First-principles data

Q: What does r²SCAN give for tetragonal CoPd2Pt (#123)?
A: The first-neighbor distance r(Co–Pd) is 2.61 Å and the NN Pt–Pt separation is 2.71 Å.